Simulation summary

oxidative addition reaction CuCl + H2O → CuH(OH)Cl in the gas phase by transition-state theory with Eckart tunneling on CCSD(T)//ωB97X-D3(BJ) (remark: the same calculation in ωB97M-V missed its lab check on rates; needs a change of spin, so may be far slower; may be far slower at low pressure; a path in another spin may be far faster; its basis overbinds saddles with such heavy atoms, so the barrier is probably too low) => log10 of the high-pressure rate constant k∞ (cm³ molecule⁻¹ s⁻¹) on the triplet potential energy surface at T = 100 °C -52.3, log10 of the high-pressure rate constant k∞ (cm³ molecule⁻¹ s⁻¹) on the triplet potential energy surface at T = 200 °C -43.7, log10 of the high-pressure rate constant k∞ (cm³ molecule⁻¹ s⁻¹) on the triplet potential energy surface at T = 300 °C -38.1, log10 of the high-pressure rate constant k∞ (cm³ molecule⁻¹ s⁻¹) on the triplet potential energy surface at T = 400 °C -34.0
a free-standing (210) film of 16 cation layers cut from rock salt (Fm-3m) MgO, 2×1 cell, with 2 H2O taken up on each face per 39 Å² cell by r2SCAN+rVV10 (remark: not checked against measurements; sensitive to the arrangement of H; the k-mesh can miss a band edge) => bulk-referenced electron affinity (average of the two surfaces) -0.66 eV
gaseous RhCp(thf), name: (cyclopentadienyl)(tetrahydrofuran)rhodium by PBE0-D3(BJ)//ωB97X-D3(BJ) (remark: not checked against measurements) => vertical IP 5.95 eV, adiabatic ionization energy (AIE) 5.49 eV
the gas-phase dissociative electron attachment e⁻ + PbI3 → PbI2 + I⁻ by CCSD(T)//ωB97X-D3(BJ) (remark: not checked against measurements) => 0 K thermochemical limit for the reaction -2.44 eV
amorphous mixed oxide of indium, gallium and zinc in the atomic proportions 5:1:6, O atom (bonded to 2 In and 1 Ga; 3.17 Å from the defect) at an O vacancy holding two H (charge +2; as one H on metal and a hydroxyl; the missing O was bonded to 3 In; nearest metals In at 2.0 Å, In at 2.3 Å, In at 2.6 Å, In at 2.9 Å and In at 3.3 Å) by r2SCAN (remark: such values missed their lab check; a learned potential made the glass) => NQCC C_Q for ¹⁷O 4.63 MHz, η (EFG) 0.69
In on Ga's site in free-standing monolayer GaSe by rev-vdW-DF2 (remark: not checked against measurements) => formation enthalpy of the neutral defect relative to solid In and solid Ga 0.27 eV
Hf0.5Zr0.5O2 in the tetragonal P42/nmc structure with Co replacing 3.12% of the cations, charge-balanced by vacancies on 1.56% of the O sites, zero pressure, one Zr16Hf15CoO63 SQS by r2SCAN+rVV10 => density (ρ) 8.134 g/cm3
ferroelectric LiTaO3 in R3c, interstitial F by DD-RSH-CAM (remark: a lower state may be missing; the guest may have taken a host atom's site; this method missed its lab check) => trap level Et − Ev (3+/2+) 2.14 eV, trap depth Ec − Et (3+/2+) 4.48 eV, trap level Et − Ev (2+/+) 2.44 eV, trap depth Ec − Et (2+/+) 4.18 eV, trap level Et − Ev (+/-) 3.28 eV, trap depth Ec − Et (+/-) 3.35 eV